Calculated properties

When a N-on-O substitution complexed with a Sn-on-Ga substitution in monoclinic Ga₂O₃ (charge 0, on the O site with 4 Ga at 1.87 to 2.07 Å and the Ga site with 6 O at 1.94 to 2.07 Å, atom: Ga with 5 O at 1.93 to 2.24 Å and 1 N at 1.96 Å, 2.0 Å from the defect) is calculated with r2SCAN, the net Bader charge on Ga in the ground state is 1.93 e and the Ga Bader charge variation ΔQ with respect to the perfect lattice is -0.07 e.

When substitutional Ga on the Si site at the (6,2) double Shockley stacking fault on the (0001) plane in SiC in P6₃mc (4H polytype, Zhdanov stacking sequence running towards the silicon face, in the -1 charge state) is calculated with r2SCAN (VASP), the Q_Bader(Ga), site nearest the fault plane is 1.3 e, the closest gallium–carbon contact at the position nearest the plane of the fault is 1.993 Å, the distance of the Ga atom from its nominal position when occupying the site nearest the fault plane is 0.00 Å, the net atomic charge of Ga from Bader analysis, far from the fault is 1.3 e, the smallest gallium–carbon separation well away from the fault is 1.995 Å and the off-site shift Δr(Ga) at a site remote from the fault is 0.00 Å.

We ran r2SCAN on interstitially incorporated Ga in amorphous Al₂O₃ (charge state +1, averaged over cells) (remark: a learned potential made the glass) and found that its atoms-in-molecules charge of Ga in the pre-migration state is 0.74 e, its total spin moment at the initial state (IS) of the hop is 0 Bohr magnetons, its d_NN(Ga) in the initial state of migration is 1.97 Å and its initial-state strain energy of the glass matrix for migration is 2.33 eV.

We ran r2SCAN on r2SCAN+rVV10 geometries on a surface Ga atom (bonded to 3 As, and to Cl of the adsorbate; 0.5 Å below the adsorbate-free surface's top heavy atom) beside intact adsorbed HfCl4 on clean GaAs(110) (at a coverage of 0.74/nm²) and found that its Ga Bader charge (ground state) is 0.76 e and its atoms-in-molecules (AIM) charge on Ga with the core vacancy present and its charge counted is 0.71 e.

We ran r2SCAN on r2SCAN+rVV10 geometries on a Ga atom (in C2H6Ga; bonded to 2 C, and to Si of the surface) of the adsorbed product of the step Si-H* + GaMe3 → Si-GaMe2* + CH4 on Si(100)-(2×1), with one H on each dimer atom (coverage 0.85 per nm²) (remark: the product may have lower forms) and found that its Ga Bader charge (ground state) is 0.96 e, its atoms-in-molecules (AIM) charge on Ga with the core vacancy present and its charge counted is 0.87 e and its number of electrons gained by the adsorbate on core-hole formation from Bader analysis, which overestimates the charge transfer is 0.73.

When a surface Ga atom (bonded to H and 3 O; 1.8 Å below the adsorbate-free surface's top heavy atom) beside reacted SiH4 (split into SiH3 (on O) and H (on Ga)) on bare, unpassivated amorphous InGaZnO₄ (at a coverage of 0.86/nm²) is calculated with r2SCAN on r2SCAN+rVV10 geometries (remark: one small patch, and a learned potential made the glass; other products may be lower), the Ga Bader charge (ground state) is 1.59 e and the atoms-in-molecules (AIM) charge on Ga with the core vacancy present and its charge counted is 1.97 e.

When an O-on-N substitution complexed with a Zn-on-Ga substitution in wurtzite GaN (charge 0, atom: Ga with 3 N at 1.92 to 1.93 Å and 1 O at 1.96 Å, 2.0 Å from the defect) is calculated with r2SCAN, the net Bader charge on Ga in the ground state is 1.66 e and the Ga Bader charge variation ΔQ with respect to the perfect lattice is 0.05 e.

When an extra Ga atom in porous organosilicate glass (SiCOH) with two methyl groups to three Si (net charge 0, mean of per-cell minimum-energy sites) is calculated with r2SCAN (remark: the glass is a bond-switching model), the Bader partial charge of gallium is 0.10 e and the N↑ − N↓ is 1 Bohr magnetons.

We ran r2SCAN on a Ga-on-Zn substitution complexed with a Mg-on-Zn substitution in wurtzite ZnO in P6₃mc (charge +1, atom: Ga with 4 O at 1.87 to 1.88 Å, part of the defect) and found that its net Bader charge on Ga in the ground state is 1.86 e.

We ran r2SCAN on a Ga-on-Al substitution complexed with a vacant Al site in corundum (Al₂O₃) (charge -3, atom: Ga with 6 O at 1.80 to 2.18 Å, part of the defect) and found that its net Bader charge on Ga in the ground state is 1.99 e.

We ran r2SCAN on Ga on B's site at the coherent twin boundary on (111) in BN in F-43m (a rotation twin, charge 0) and found that its Q_Bader(Ga), site nearest the fault plane is 1.72 e, its d_NN(Ga), site closest to fault plane is 1.79 Å, its net atomic charge of Ga from Bader analysis, far from the fault is 1.72 e, its nearest-neighbor distance of Ga far from the fault is 1.787 Å and its defect relaxation volume away from the fault, in the bulk-like region is 9.7 Å^3.

When one Ga atom on free-standing graphene with a six-atom hole (one ring) whose 6 rim atoms are replaced by O (where it lands) is calculated with r2SCAN+rVV10, the Bader partial charge of gallium is 0.84 e and the minimum Ga–O distance is 2.70 Å.